First-principles data

Compound, Symmetry, System, Method, Remark, Result
Li2CrNbV2O8, C2/c, -, r²SCAN+U, -, calculated least direct gap 1.24 eV
SnZnMgSiAs4, I-4, -, r²SCAN+rVV10, -, energy of formation -0.31 eV per atom
K7P3, P63/mmc, -, r²SCAN+rVV10, -, volume 31.8 Å³ per atom
TiEuPrO4, Pc, -, r²SCAN+U, 4f moments left out; the magnetic order is undecided, net moment 0.99 μB per atom
WCoN2, Cmcm, -, r2SCAN, -, bulk modulus 204 GPa
GaMgCl3, R-3c, (01-12) face, r2SCAN, perhaps lowered by a distortion, surface energy 0.25 J/m²
Ti3AlN5, I41/amd, -, r2SCAN, -, net moment 0.00 μB per atom
AcSbS3, P212121, -, r²SCAN+rVV10, -, volume 25.2 Å³ per atom
InZnTe, Imm2, -, r²SCAN+rVV10, -, net moment 0.00 μB per atom
Fe7SiO12, Fdd2, -, r²SCAN+U, -, volume 10.5 Å³ per atom
Be4KP3, P-43m, -, r2SCAN, -, energy of formation -0.22 eV per atom
ordered Mg0.5Zn0.5S, Pnma, -, r2SCAN, -, net moment 0.00 μB per atom
TaPdBO6, P21/c, -, r2SCAN, -, net moment 0.00 μB per atom
MoPtAg2Te6, P3m1, -, r²SCAN+rVV10, -, volume 26.7 Å³ per atom
Tl2Se3, R-3m, -, r²SCAN+rVV10, -, volume 25.8 Å³ per atom
MnZrF8, C2, -, r²SCAN+U, -, density 3.75 g/cm³; energy above competing phases 67 meV/atom